First-principles data

Bi4O7 in P-1 ((100) in-plane biaxial strain of +1.5%) was studied in r2SCAN meta-GGA, where its wavenumber of the lowest-lying optical phonon at the Brillouin zone centre (negative if imaginary) equals 45.81 cm⁻¹, its ε_∞ (isotropic average) equals 6.013 and its static refractive index n(0) averaged over directions equals 2.452.